Calculated properties

wurtzite Al0.75Sc0.25N with Ga on 8.33% of the cation sites, (0001) film at -2% biaxial strain, one quasi-random Al32Sc12Ga4N48 cell, uniform polarization reversal through the layered hexagonal structure
functional: r2SCAN+rVV10
remark: this method missed its lab check; real films switch at far lower fields
forward-switching intrinsic E$_c$, from the steepest gradient of the energy–polarization path: 36.7 MV/cm
intrinsic E$_c$ from the steepest slope of the path (backward): 36.1 MV/cm

polar orthorhombic (Pca21) HfO$_2$ with 25% Zr on the cation sites, the dopants filling adjacent cation planes in turn, normal to the b axis, shift-across path via Pbcm (O crosses the cation planes), homogeneous reversal, Hf$_{24}$Zr$_8$O$_{64}$ cell, zero stress
functional: DFT-r2SCAN
remark: the same calculation in r2SCAN+rVV10 missed its lab check; real films switch at far lower fields
forward-switching intrinsic E$_c$, from the steepest gradient of the energy–polarization path: 17.4 MV/cm
intrinsic E$_c$ from the steepest slope of the path (backward): 17.5 MV/cm

polar o-HfO$_2$ with 3.12% of the cations replaced by Mg and 1.56% of the O sites left vacant as compensation, Hf$_{31}$MgO$_{63}$ SQS (one configuration), (001) film strained biaxially by -1%, collective polarization reversal with role reversal of polar and spacer layers
functional: r2SCAN+rVV10
remark: this method missed its lab check; real films switch at far lower fields
forward-switching intrinsic E$_c$, from the steepest gradient of the energy–polarization path: 16.6 MV/cm
intrinsic E$_c$ from the steepest slope of the path (backward): 14.7 MV/cm

w-AlN, biaxially strained (-1%) (0001) film, coherent polarization reversal through the layered hexagonal phase
functional: DFT-r2SCAN
remark: the same calculation in r2SCAN+rVV10 missed its lab check; real films switch at far lower fields
forward-switching intrinsic E$_c$, from the steepest gradient of the energy–polarization path: 44.2 MV/cm
intrinsic E$_c$ from the steepest slope of the path (backward): 43.9 MV/cm

La- and Ta-codoped o-Hf$_{0.5}$Zr$_{0.5}$O$_2$ (Pca2₁), La at 3.12% and Ta at 3.12% of the cation sublattice, zero stress, one Hf$_{15}$Zr$_{15}$LaTaO$_{64}$ SQS supercell, coherent switching, oxygen moving across the cation planes, Pbcm pathway
functional: DFT-PBEsol
remark: the same calculation in r2SCAN+rVV10 missed its lab check; real films switch at far lower fields
forward-switching intrinsic E$_c$, from the steepest gradient of the energy–polarization path: 16.3 MV/cm
intrinsic E$_c$ from the steepest slope of the path (backward): 17.0 MV/cm

polar orthorhombic (Pca21) ZrO$_2$ with Ce on 6.25% of the cation sites, ε = +2% (biaxial), (111) film, Zr$_{30}$Ce$_2$O$_{64}$ SQS supercell, uniform P reversal along the tetragonal-mediated path
functional: DFT (LDA)
remark: the same calculation in r2SCAN+rVV10 missed its lab check; the tetragonal structure is distorted; real films switch at far lower fields
forward-switching intrinsic E$_c$, from the steepest gradient of the energy–polarization path: 6.0 MV/cm
intrinsic E$_c$ from the steepest slope of the path (backward): 6.0 MV/cm

polar orthorhombic (Pca21) Hf0.5Zr0.5O2 with In on 12.5% of the cation sites and Ta on 12.5% of the cation sites, stress-free, one quasi-random Hf12Zr12In4Ta4O64 cell, uniform polarization reversal with the polar and spacer layers swapping roles
functional: r2SCAN+rVV10
remark: this method missed its lab check; real films switch at far lower fields
forward-switching intrinsic E$_c$, from the steepest gradient of the energy–polarization path: 11.0 MV/cm
intrinsic E$_c$ from the steepest slope of the path (backward): 11.6 MV/cm

wurtzite Al0.75Sc0.25N with O on 12.5% of the anion sites and compensating vacancies on 4.17% of the cation sites, stress-free, one quasi-random Al34Sc12N42O6 cell, uniform polarization reversal through the layered hexagonal structure
functional: r2SCAN+rVV10
remark: this method missed its lab check; real films switch at far lower fields
forward-switching intrinsic E$_c$, from the steepest gradient of the energy–polarization path: 19.1 MV/cm
intrinsic E$_c$ from the steepest slope of the path (backward): 15.7 MV/cm

polar orthorhombic (Pca21) Hf$_{0.5}$Zr$_{0.5}$O$_2$ with Ti on 6.25% of the cation sites, Hf$_{15}$Zr$_{15}$Ti$_2$O$_{64}$ SQS (one configuration), (001) film strained biaxially by -2%, collective polarization reversal, anions crossing the cation planes, Pbcm-mediated
functional: r2SCAN+rVV10
remark: this method missed its lab check; real films switch at far lower fields
forward-switching intrinsic E$_c$, from the steepest gradient of the energy–polarization path: 16.4 MV/cm
intrinsic E$_c$ from the steepest slope of the path (backward): 15.4 MV/cm

wurtzite AlN with Lu on 33.3% of the cation sites, (0001) film at -1% biaxial strain, one quasi-random Al32Lu16N48 cell, uniform polarization reversal through the layered hexagonal structure
functional: r2SCAN+rVV10
remark: this method missed its lab check; real films switch at far lower fields
forward-switching intrinsic E$_c$, from the steepest gradient of the energy–polarization path: 32.1 MV/cm
intrinsic E$_c$ from the steepest slope of the path (backward): 32.1 MV/cm

polar orthorhombic (Pca21) HfO2 with Gd on 6.25% of the cation sites and Ta on 6.25% of the cation sites, stress-free, one quasi-random Hf28Gd2Ta2O64 cell, uniform polarization reversal with the polar and spacer layers swapping roles
functional: DFT-r2SCAN
remark: the same calculation in r2SCAN+rVV10 missed its lab check; another path to the same state is lower; real films switch at far lower fields
forward-switching intrinsic E$_c$, from the steepest gradient of the energy–polarization path: 14.0 MV/cm
intrinsic E$_c$ from the steepest slope of the path (backward): 15.4 MV/cm

ferroelectric ZrO$_2$ (space group Pca2_1) with lanthanum on 12.5% of the cation sites filling contiguous a-normal cation layers in succession and compensated by vacancies on 3.12% of the oxygen sites, shift-across path via Pbcm (O crosses the cation planes), homogeneous reversal, Zr$_{28}$La$_4$O$_{62}$ cell, zero stress
functional: DFT-r2SCAN
remark: the same calculation in r2SCAN+rVV10 missed its lab check; a more distorted form of the stress-free polar phase is lower; includes an atom's hop to another site; real films switch at far lower fields
forward-switching intrinsic E$_c$, from the steepest gradient of the energy–polarization path: 18.0 MV/cm
intrinsic E$_c$ from the steepest slope of the path (backward): 13.8 MV/cm

In-substituted wurtzite GaN (33.3% cation-site substitution), (0001) thin film, in-plane biaxial strain -1%, one Ga$_{32}$In$_{16}$N$_{48}$ quasirandom supercell, homogeneous ferroelectric switching along the path through the planar h-BN-like configuration
functional: DFT (LDA)
remark: the same calculation in r2SCAN+rVV10 missed its lab check; real films switch at far lower fields
forward-switching intrinsic E$_c$, from the steepest gradient of the energy–polarization path: 46.3 MV/cm
intrinsic E$_c$ from the steepest slope of the path (backward): 46.3 MV/cm

polar o-ZrO$_2$ with 3.12% of the cations replaced by Ca and 1.56% of the O sites left vacant as compensation, ε = -2% (biaxial), (111) film, Zr$_{31}$CaO$_{63}$ SQS supercell, uniform P reversal along the tetragonal-mediated path
functional: DFT-PBEsol
remark: the same calculation in r2SCAN+rVV10 missed its lab check; real films switch at far lower fields
forward-switching intrinsic E$_c$, from the steepest gradient of the energy–polarization path: 7.3 MV/cm
intrinsic E$_c$ from the steepest slope of the path (backward): 6.1 MV/cm

polar orthorhombic (Pca21) HfO$_2$ with Si on 6.25% of the cation sites, zero pressure, single Hf$_{30}$Si$_2$O$_{64}$ SQS realization, uniform (no nucleation or domain walls) switching through the tetragonal phase
functional: DFT-r2SCAN
remark: the same calculation in r2SCAN+rVV10 missed its lab check; the tetragonal structure is distorted; real films switch at far lower fields
forward-switching intrinsic E$_c$, from the steepest gradient of the energy–polarization path: 11.2 MV/cm
intrinsic E$_c$ from the steepest slope of the path (backward): 28.5 MV/cm

Sc- and Nb-codoped o-ZrO$_2$ (Pca2₁), Sc at 12.5% and Nb at 12.5% of the cation sublattice, zero pressure, single Zr$_{24}$Sc$_4$Nb$_4$O$_{64}$ SQS realization, uniform (no nucleation or domain walls) switching through the tetragonal phase
functional: DFT-PBEsol
remark: the same calculation in r2SCAN+rVV10 missed its lab check; real films switch at far lower fields
forward-switching intrinsic E$_c$, from the steepest gradient of the energy–polarization path: 9.3 MV/cm
intrinsic E$_c$ from the steepest slope of the path (backward): 10.6 MV/cm

Y-substituted wurtzite Al$_{0.75}$Sc$_{0.25}$N (16.7% cation-site substitution), (0001) thin film, in-plane biaxial strain +3%, one Al$_{28}$Sc$_{12}$Y$_8$N$_{48}$ quasirandom supercell, homogeneous ferroelectric switching along the path through the planar h-BN-like configuration
functional: DFT-r2SCAN
remark: the same calculation in r2SCAN+rVV10 missed its lab check; real films switch at far lower fields
forward-switching intrinsic E$_c$, from the steepest gradient of the energy–polarization path: 12.8 MV/cm
intrinsic E$_c$ from the steepest slope of the path (backward): 13.4 MV/cm

In-substituted wurtzite AlN (33.3% cation-site substitution), (0001) thin film, in-plane biaxial strain 0%, one Al$_{32}$In$_{16}$N$_{48}$ quasirandom supercell, homogeneous ferroelectric switching along the path through the planar h-BN-like configuration
functional: DFT (LDA)
remark: the same calculation in r2SCAN+rVV10 missed its lab check; real films switch at far lower fields
forward-switching intrinsic E$_c$, from the steepest gradient of the energy–polarization path: 41.0 MV/cm
intrinsic E$_c$ from the steepest slope of the path (backward): 41.3 MV/cm

wurtzite-structure GaN containing 33.3 at.% magnesium and 16.7 at.% tantalum relative to total cations, zero stress, one Ga$_{24}$Mg$_{16}$Ta$_8$N$_{48}$ SQS supercell, coherent switching path through the planar layered-hexagonal structure
functional: DFT (LDA)
remark: the same calculation in r2SCAN+rVV10 missed its lab check; real films switch at far lower fields
forward-switching intrinsic E$_c$, from the steepest gradient of the energy–polarization path: 9.9 MV/cm
intrinsic E$_c$ from the steepest slope of the path (backward): 12.6 MV/cm

polar orthorhombic (Pca21) HfO$_2$ with Si on 6.25% of the cation sites, Hf$_{30}$Si$_2$O$_{64}$ SQS (one configuration), (001) film strained biaxially by 0%, collective polarization reversal, anions crossing the cation planes, Pbcm-mediated
functional: DFT (LDA)
remark: the same calculation in r2SCAN+rVV10 missed its lab check; real films switch at far lower fields
forward-switching intrinsic E$_c$, from the steepest gradient of the energy–polarization path: 20.7 MV/cm
intrinsic E$_c$ from the steepest slope of the path (backward): 21.3 MV/cm

polar orthorhombic (Pca21) ZrO2 with Ti on 6.25% of the cation sites, (111) film at 0% biaxial strain, one quasi-random Zr30Ti2O64 cell, uniform polarization reversal with oxygen crossing the cation planes, through Pbcm
functional: r2SCAN+rVV10
remark: this method missed its lab check; real films switch at far lower fields
forward-switching intrinsic E$_c$, from the steepest gradient of the energy–polarization path: 12.7 MV/cm
intrinsic E$_c$ from the steepest slope of the path (backward): 13.1 MV/cm

wurtzite-structure GaN containing 4.17 at.% zinc and 4.17 at.% hafnium relative to total cations, zero stress, one Ga$_{44}$Zn$_2$Hf$_2$N$_{48}$ SQS supercell, coherent switching path through the planar layered-hexagonal structure
functional: DFT-r2SCAN
remark: the same calculation in r2SCAN+rVV10 missed its lab check; real films switch at far lower fields
forward-switching intrinsic E$_c$, from the steepest gradient of the energy–polarization path: 35.1 MV/cm
intrinsic E$_c$ from the steepest slope of the path (backward): 34.3 MV/cm

Yb-substituted wurtzite AlN (16.7% cation-site substitution), zero stress, one Al$_{40}$Yb$_8$N$_{48}$ SQS supercell, coherent switching path through the planar layered-hexagonal structure
functional: DFT-PBEsol
remark: the same calculation in r2SCAN+rVV10 missed its lab check; real films switch at far lower fields
forward-switching intrinsic E$_c$, from the steepest gradient of the energy–polarization path: 21.5 MV/cm
intrinsic E$_c$ from the steepest slope of the path (backward): 21.5 MV/cm

Ga-substituted wurtzite Al$_{0.75}$Sc$_{0.25}$N (25% cation-site substitution), zero stress, one Al$_{24}$Sc$_{12}$Ga$_{12}$N$_{48}$ SQS supercell, coherent switching path through the planar layered-hexagonal structure
functional: DFT-r2SCAN
remark: the same calculation in r2SCAN+rVV10 missed its lab check; real films switch at far lower fields
forward-switching intrinsic E$_c$, from the steepest gradient of the energy–polarization path: 23.2 MV/cm
intrinsic E$_c$ from the steepest slope of the path (backward): 23.2 MV/cm